First-principles data

La6YBiO12 in R-3 | r2SCAN+rVV10 | ρ 6.23 g/cc | energy above the convex hull of competing phases 40 meV/atom | E_coh 6.76 eV atom⁻¹
monoclinic vanadium dioxyfluoride in No. 13 | r2SCAN+rVV10 | ρ 2.87 g/cc | E_coh 5.52 eV atom⁻¹
NaSc4As2Te3 in P63/mmc | DFT (r2SCAN) | ρ 4.98 g/cc | energy above the convex hull of competing phases 32 meV/atom | E_coh 4.45 eV atom⁻¹ | density of states at the Fermi level 0.34 per eV per atom
hexagonal HgCaC4 in No. 191 | r2SCAN+rVV10 | ρ 5.65 g/cc | energy above the convex hull of competing phases 14 meV/atom | E_coh 5.82 eV atom⁻¹ | density of states at the Fermi level 0.20 per eV per atom
orthorhombic BiTi2O in No. 63 | DFT (r2SCAN) | ρ 7.47 g/cc | energy above the convex hull of competing phases 158 meV/atom | E_coh 4.99 eV atom⁻¹ | density of states at the Fermi level 0.55 per eV per atom
orthorhombic Al3AsSe3 in No. 36 | r2SCAN+rVV10 | ρ 3.86 g/cc | energy above the convex hull of competing phases 16 meV/atom | E_coh 4.07 eV atom⁻¹
monoclinic Ni4Dy3Gd in No. 6 | DFT (r2SCAN) | ρ 9.25 g/cc | energy above the convex hull of competing phases 3 meV/atom | density of states at the Fermi level 0.68 per eV per atom
triclinic Ag2Te3O8 in No. 2 | DFT (r2SCAN) | ρ 6.36 g/cc | E_coh 3.53 eV atom⁻¹